| formula | symmetry | theory | G [GPa] | tensile modulus [GPa] |
|---|---|---|---|---|
| hexagonal Ba2RhZn | #194 | r2SCAN+rVV10 | 7 | 18 |
| HfTa3Ge4Sb3Te | P4mm | r2SCAN | 80 | 198 |
| Fe9Ni16Hg4Bi | P4/mmm | r2SCAN | 38 | 102 |
| orthorhombic NaNi34Zn23GaGe5 | #38 | r2SCAN | 45 | 124 |